With DFT-PBEsol, we obtain for orthorhombic W2MoO9 in Cmmm, no. 65 (+4.5% biaxial strain in (001), no Poisson relaxation) a mean nearest-neighbour (NN) spacing of 1.937 angstrom, a shortest O–X distance (X in the first shell) of 1.901 angstrom and a longest O–neighbour distance in the first coordination sphere of 1.976 angstrom. With DFT-PBEsol, we obtain for cubic MgCuBi in F-43m, no. 216 (lattice fixed to that of MgCuSn) a mean nearest-neighbour (NN) spacing of 2.666 angstrom and a mean Bi-site bond distance (CN = 4) of 2.666 angstrom. Calculations on a sheet of VSSe with DFT-PBEsol yield a mean nearest-neighbour (NN) spacing of 2.381 angstrom, a thickness between the outermost atoms of 3.070 angstrom, a unit-cell edge length a of 3.206 angstrom and a mean V-site bond distance (CN = 6) of 2.407 angstrom. With DFT-PBE, we obtain for Ca2HfRuO6 in P4/mmm (on the lattice of Sr2HfRuO6) a mean nearest-neighbour (NN) spacing of 2.168 angstrom and a mean Ca-site bond distance (CN = 12) of 2.870 angstrom. Calculations on cubic SiO2 in P2_13, no. 198 (uniaxially strained by +2.4% along [110], zero transverse strain) with DFT-PBEsol yield a mean nearest-neighbour (NN) spacing of 1.618 angstrom, a shortest O–X distance (X in the first shell) of 1.616 angstrom and a longest O–neighbour distance in the first coordination sphere of 1.620 angstrom. With DFT-r2SCAN, we obtain for tetragonal Ru4Pt2NiAl7 in P4mm, no. 99 (uniaxially strained by -2.4% along [110], zero transverse strain) a mean nearest-neighbour (NN) spacing of 2.511 angstrom, a shortest Pt–X distance (X in the first shell) of 2.577 angstrom and a longest Pt–neighbour distance in the first coordination sphere of 2.984 angstrom. Calculations on hexagonal ordered Mg0.5Zn0.5 in P-6m2, no. 187 (+1.5% biaxial strain in (0001), no Poisson relaxation) with DFT (LDA) yield a mean nearest-neighbour (NN) spacing of 2.804 angstrom, a shortest Zn–X distance (X in the first shell) of 2.804 angstrom and a longest Zn–neighbour distance in the first coordination sphere of 3.043 angstrom. With DFT-PBE, we obtain for rhombohedral ordered SnS1.75Se0.25 in R3m, no. 160 (uniaxially strained by +2% along [0001], zero transverse strain) a mean nearest-neighbour (NN) spacing of 2.622 angstrom, a shortest S–X distance (X in the first shell) of 2.609 angstrom and a longest S–neighbour distance in the first coordination sphere of 2.623 angstrom. With DFT-PBE, we obtain for orthorhombic Ag6GaBi in Pmm2, no. 25 (-2.25% biaxial strain in (001), no Poisson relaxation) a mean nearest-neighbour (NN) spacing of 2.882 angstrom, a shortest Ga–X distance (X in the first shell) of 2.943 angstrom and a longest Ga–neighbour distance in the first coordination sphere of 3.093 angstrom. With r2SCAN+D3(BJ), we obtain for orthorhombic WMo2VS8 in Imm2, no. 44 (shear strain of +2.25% between the [001] and [010] directions) a mean nearest-neighbour (NN) spacing of 2.378 angstrom, a shortest W–X distance (X in the first shell) of 2.376 angstrom and a longest W–neighbour distance in the first coordination sphere of 2.395 angstrom. With DFT-PBEsol, we obtain for monoclinic RuPd2NiSi4 in Pm, no. 6 (uniaxially strained by +2.4% along [100], zero transverse strain) a mean nearest-neighbour (NN) spacing of 2.383 angstrom, a shortest Ni–X distance (X in the first shell) of 2.332 angstrom and a longest Ni–neighbour distance in the first coordination sphere of 2.454 angstrom. With DFT-r2SCAN, we obtain for orthorhombic ordered Hf0.6Zr0.2Ti0.2N in Imm2, no. 44 (+1.5% biaxial strain in (001), no Poisson relaxation) a mean nearest-neighbour (NN) spacing of 2.239 angstrom, a shortest Zr–X distance (X in the first shell) of 2.266 angstrom and a longest Zr–neighbour distance in the first coordination sphere of 2.326 angstrom. With DFT-PBEsol, we obtain for tetragonal ordered Ta0.5Nb0.5VO5 in P4, no. 75 (shear strain of +3.38% between the [100] and [001] directions) a mean nearest-neighbour (NN) spacing of 1.738 angstrom, a shortest Ta–X distance (X in the first shell) of 1.834 angstrom and a longest Ta–neighbour distance in the first coordination sphere of 2.169 angstrom. Calculations on hexagonal PrHg2 in P6/mmm, no. 191 (shear strain of +1.2% between the [1-100] and [0001] directions) with DFT-PBE (remark: not the ground state) yield a mean nearest-neighbour (NN) spacing of 3.104 angstrom, a shortest Pr–X distance (X in the first shell) of 3.376 angstrom and a longest Pr–neighbour distance in the first coordination sphere of 3.432 angstrom. With DFT-PBE, we obtain for a sheet of GaS (+1% in-plane uniaxial strain perpendicular to the shortest lattice vector) a mean nearest-neighbour (NN) spacing of 2.373 angstrom, a thickness between the outermost atoms of 4.657 angstrom, a shortest Ga–X distance (X in the first shell) of 2.373 angstrom, a longest Ga–neighbour distance in the first coordination sphere of 2.480 angstrom and a transverse in-plane strain ε_trans of -0.243 %. With DFT-PBEsol, we obtain for W3GaN in Pm-3m (-3.6% uniaxial strain along [001], other dimensions held) a mean nearest-neighbour (NN) spacing of 2.171 angstrom, a shortest N–X distance (X in the first shell) of 1.968 angstrom and a longest N–neighbour distance in the first coordination sphere of 2.042 angstrom. With DFT-PBE, we obtain for rhombohedral ordered Sc0.8In0.2N in R-3m, no. 166 (+1.5% biaxial strain in (10-10), no Poisson relaxation) a mean nearest-neighbour (NN) spacing of 2.280 angstrom, a shortest N–X distance (X in the first shell) of 2.261 angstrom and a longest N–neighbour distance in the first coordination sphere of 2.359 angstrom. With DFT-PBE, we obtain for orthorhombic ScPb2NbO6 in Amm2, no. 38 (+2% biaxial strain in (100), no Poisson relaxation) a mean nearest-neighbour (NN) spacing of 2.044 angstrom, a shortest Pb–X distance (X in the first shell) of 2.388 angstrom and a longest Pb–neighbour distance in the first coordination sphere of 2.459 angstrom. With DFT-PBEsol, we obtain for HgZnSSe in P3m1 (on the lattice of CdZnSSe) a mean nearest-neighbour (NN) spacing of 2.442 angstrom and a mean Hg-site bond distance (CN = 4) of 2.591 angstrom. With rev-vdW-DF2, we obtain for WSnHfSe6 in P3m1 (on the lattice of VSnHfSe6) a mean nearest-neighbour (NN) spacing of 2.657 angstrom and a mean W-site bond distance (CN = 6) of 2.609 angstrom. Calculations on orthorhombic Na2FBr in Pmmn, no. 59 (-2.4% biaxial strain in (100), no Poisson relaxation) with DFT-PBE yield a mean nearest-neighbour (NN) spacing of 2.476 angstrom, a shortest Na–X distance (X in the first shell) of 2.326 angstrom and a longest Na–neighbour distance in the first coordination sphere of 2.465 angstrom. Calculations on a sheet of P (in-plane strain: -1.6%, biaxial) with DFT-PBE yield a mean nearest-neighbour (NN) spacing of 2.206 angstrom, a thickness between the outermost atoms of 2.117 angstrom, a shortest P–X distance (X in the first shell) of 2.206 angstrom and a longest P–neighbour distance in the first coordination sphere of 2.257 angstrom. With DFT-r2SCAN, we obtain for hexagonal Zn2PH in P-6m2, no. 187 (lattice fixed to that of Zn2PF) a mean nearest-neighbour (NN) spacing of 2.334 angstrom and a mean H-site bond distance (CN = 5) of 2.340 angstrom. With DFT-r2SCAN, we obtain for a sheet of TaWSe2S2 a mean nearest-neighbour (NN) spacing of 2.465 angstrom, a thickness between the outermost atoms of 3.420 angstrom, a unit-cell edge length a of 3.336 angstrom, a lattice parameter b of 5.778 angstrom and a mean W-site bond distance (CN = 6) of 2.488 angstrom. With DFT-PBE, we obtain for a sheet of GeYSbSe4 a mean nearest-neighbour (NN) spacing of 2.685 angstrom, a thickness between the outermost atoms of 10.28 angstrom, a unit-cell edge length a of 4.060 angstrom, a lattice parameter b of 7.180 angstrom and a mean Y-site bond distance (CN = 6) of 2.895 angstrom. With DFT (LDA), we obtain for Mn2FePd3 in Cmmm (+3.6% shear strain between [100] and [001]) a mean nearest-neighbour (NN) spacing of 2.578 angstrom and a shortest Fe–X distance (X in the first shell) of 2.578 angstrom. Calculations on a sheet of ZrSnS4 with DFT-PBEsol yield a mean nearest-neighbour (NN) spacing of 2.547 angstrom, a thickness between the outermost atoms of 2.926 angstrom, a unit-cell edge length a of 3.631 angstrom, a lattice parameter b of 6.381 angstrom and a mean S-site bond distance (CN = 3) of 2.569 angstrom. Calculations on orthorhombic MnFe2Pt2Ni7 in Pmmm, no. 47 (lattice fixed to that of MnFe2Co2Ni7) with DFT-PBE yield a mean nearest-neighbour (NN) spacing of 2.467 angstrom and a mean Pt-site bond distance (CN = 12) of 2.536 angstrom. Calculations on a sheet of GeSnI4 with DFT-PBE yield a mean nearest-neighbour (NN) spacing of 3.078 angstrom, a thickness between the outermost atoms of 3.654 angstrom, a unit-cell edge length a of 4.422 angstrom, a lattice parameter b of 7.732 angstrom and a mean Ge-site bond distance (CN = 6) of 3.055 angstrom. With PBE+D3(BJ), we obtain for tetragonal CuSnO2 in P4mm, no. 99 a mean nearest-neighbour (NN) spacing of 2.032 angstrom, a unit-cell edge length a of 3.847 angstrom and a mean Cu-site bond distance (CN = 4) of 1.955 angstrom. With DFT-PBEsol, we obtain for Ag2CuNbO4 in P-6m2 (on the lattice of Na2CuNbO4) a mean nearest-neighbour (NN) spacing of 2.048 angstrom and a mean Ag-site bond distance (CN = 3) of 2.368 angstrom. With DFT-PBE, we obtain for monoclinic AgP2 in P2_1/c, no. 14 (shear strain of +3% between the [001] and [010] directions) a mean nearest-neighbour (NN) spacing of 2.311 angstrom, a shortest Ag–X distance (X in the first shell) of 2.495 angstrom and a longest Ag–neighbour distance in the first coordination sphere of 2.853 angstrom.